1. O3-NaRhO₂: r2SCAN with spin–orbit coupling (remark: The undoped crystal's own electrons and holes change the coefficient by 10 μV/K or more up to 10¹⁸ per cm³ at 900 K, and the second set's often at heavier doping and lower temperature too. Those values hang on the gap, and on giving electrons and holes the same relaxation time. r2SCAN usually makes a gap too narrow. HSE06 gives these bands a gap of 3.22 eV; The holes are so heavy that they may hop rather than move in bands, which the calculation assumes) σ_aa/τ at zero doping and T = 900 K 0.0011 ×10¹⁸ per Ω m s, undoped electrical conductivity over relaxation time along the c axis at 900 K 0.00064 ×10¹⁸ per Ω m s
2. Ba₅(PO₄)₃Cl (P6₃/m, #176): r2SCAN highest polar LO phonon frequency 1078 cm-1
3. Ge₃Si₁₃ (P1, #1): r2SCAN (remark: signs depend on the cell's orientation) second-harmonic generation coefficient d32 -0.07 pm/V, second-harmonic generation coefficient d12 0.06 pm/V, second-harmonic generation coefficient d13 -0.02 pm/V, second-harmonic generation coefficient d11 -0.02 pm/V
4. YScSe3 (R3): r2SCAN+rVV10 mean phonon frequency ⟨ω⟩ for Y atoms 145 cm-1, mean phonon frequency ⟨ω⟩ for Sc atoms 196 cm-1, mean phonon frequency ⟨ω⟩ for Se atoms 138 cm-1
5. Sr6YMn(BO3)6 (P-1): r2SCAN+U mean phonon frequency ⟨ω⟩ for Sr atoms 136 cm-1, mean phonon frequency ⟨ω⟩ for Y atoms 185 cm-1, mean phonon frequency ⟨ω⟩ for Mn atoms 283 cm-1, mean phonon frequency ⟨ω⟩ for B atoms 896 cm-1, mean phonon frequency ⟨ω⟩ for O atoms 465 cm-1
6. Ca₃Si₂P₄ (P2₁/c, #14): r2SCAN highest phonon frequency ω_max 517 cm-1, average phonon frequency ⟨ω⟩ 248 cm-1, θ_D (from mean phonon frequency) 476 K, largest phonon DOS gap 46 cm-1, zero-point energy 46.2 meV per atom, constant-volume specific heat capacity at 298 K 0.653 J g⁻¹ K⁻¹
7. LaScGe2O7 (C2), at 300 K: r2SCAN 50% quantile of the κ_L-weighted phonon frequency distribution 61 cm-1, 90% quantile of the κ_L-weighted phonon frequency distribution 259 cm-1
8. Fe₂(SeO₄)₃ (P2₁/c, #14): r2SCAN+U and HSE06 static ε_r 10.3
9. Li₂BeSiO₄ (C222₁, #20), holes in the valence band: r2SCAN with spin–orbit coupling maximum S²σ/τ at 300 K 10 ×10¹⁰ W/(m K² s), maximum S²σ/τ at 600 K 26 ×10¹⁰ W/(m K² s), maximum S²σ/τ at 900 K 32 ×10¹⁰ W/(m K² s)
10. Y₂Si(PO₄)₂(P₂O₇) (P2₁2₁2, #18), holes in the valence band: HSE06 with spin–orbit coupling thermoelectric power (TEP) at 900 K with doping of 1e+18 per cubic centimetre 785 μV/K, thermoelectric power (TEP) at 900 K with doping of 1e+19 per cubic centimetre 587 μV/K, thermoelectric power (TEP) at 900 K with doping of 1e+20 per cubic centimetre 389 μV/K, thermoelectric power (TEP) at 900 K with doping of 1e+21 per cubic centimetre 194 μV/K
11. SrHfSiO₅ (C2/c, #15): r2SCAN ion-clamped dielectric constant 3.33, ionic contribution to the dielectric constant 19.3, optical refractive index 1.83, birefringence δ 0.074, sub-gap reflectivity R 0.085, electronic polarisability 11.2 Å³ per formula unit
12. AgRhSnS₄ (silver rhodium tin sulfide) (Imma, #74), at 600 kelvin: r2SCAN 50% quantile of the κ_L-weighted phonon frequency distribution 38 cm-1, 90% quantile of the κ_L-weighted phonon frequency distribution 139 cm-1